We ran r2SCAN with spin–orbit coupling on Cu2Sb [P4/nmm] (remark: The undoped crystal's own electrons and holes change the coefficient by 10 μV/K or more up to 10²¹ per cm³ at 300 K, up to 10²¹ at 600 K and up to 10²¹ at 900 K, and the second set's often at heavier doping and lower temperature too. Those values hang on the overlap, and on giving electrons and holes the same relaxation time. r2SCAN can close a real gap) and found that its undoped Seebeck coefficient at 300 K is 2 μV/K, its undoped Seebeck coefficient at 600 K is 3 μV/K and its undoped Seebeck coefficient at 900 K is 5 μV/K.
When La3MgAlS7 [P63] (at 600 K) is calculated with r2SCAN meta-GGA, the heat-carrier mean free path (median) is 22 nm, the median v_g (heat carriers) is 2.5 km s⁻¹ and the median lifetime of heat-carrying phonons is 6.9 ps.
When trigonal RbKZn2Sb2 [P-3m1] (at T = 300 K) is calculated with r2SCAN+rVV10, the third- to second-order force ratio F_3/F_2 in percent at classical thermal displacements is 22, the 100 × τ_4ph⁻¹/τ_total⁻¹ for heat-carrying modes is 17 and the coherences' conductivity κ_C as a percentage of total lattice thermal conductivity is 2.
When spinel MgSc2Se4 (at T = 300 K) is calculated with r2SCAN meta-GGA, the wavenumber below which modes carry 50% of the heat in a polycrystal with 100 nm grains is 57 cm^-1 and the wavenumber below which modes carry 90% of the heat in a polycrystal with 100 nm grains is 162 cm^-1.
When K3MnCrO8 [R3m] is calculated with r2SCAN meta-GGA (remark: without LO-TO splitting), the highest phonon wavenumber at q = 0 (without LO–TO splitting) is 1009 cm^-1.
We ran r2SCAN meta-GGA on Ca2MgTeO6 [C2/m] (remark: without LO-TO splitting) and found that its highest phonon wavenumber at q = 0 (without LO–TO splitting) is 765 cm^-1.
When orthorhombic Li3Sr2TaN4 [Pnnm] is calculated with r2SCAN meta-GGA, the vibrational Helmholtz energy A_vib at 50 K is 64 meV atom⁻¹, the vibrational Helmholtz energy A_vib at 100 K is 62 meV atom⁻¹, the vibrational Helmholtz energy A_vib at 200 K is 52 meV atom⁻¹, the vibrational Helmholtz energy A_vib at 298 K is 34 meV atom⁻¹, the vibrational Helmholtz energy A_vib at 600 K is -56 meV atom⁻¹ and the vibrational Helmholtz energy A_vib at 1000 K is -232 meV atom⁻¹.
We ran r2SCAN with spin–orbit coupling on holes in rhombohedral La2OSeF2 [R-3m] and found that its (S²σ/τ)_max at T = 300 K is 4.9 ×10¹⁰ W/(m K² s), its (S²σ/τ)_max at T = 600 K is 13 ×10¹⁰ W/(m K² s) and its (S²σ/τ)_max at T = 900 K is 24 ×10¹⁰ W/(m K² s).